r²SCAN run on Ru (space group Fm-3m), uniaxial tension along [100] superimposed on a constant hydrostatic pressure of 4 GPa, other stress components relaxed, stress and strain relative to the hydrostatic state (remark: past the first instability in r2SCAN) finished: length of the most stretched Ru–Ru bond at 7.5% tensile strain = 2.741 Å, length of the most stretched Ru–Ru bond at 10% tensile strain = 2.769 Å, length of the most stretched Ru–Ru bond at 12.5% tensile strain = 2.798 Å, length of the most stretched Ru–Ru bond at 15% tensile strain = 2.829 Å, length of the most stretched Ru–Ru bond at 17.5% tensile strain = 2.859 Å, length of the most stretched Ru–Ru bond at 20% tensile strain = 2.891 Å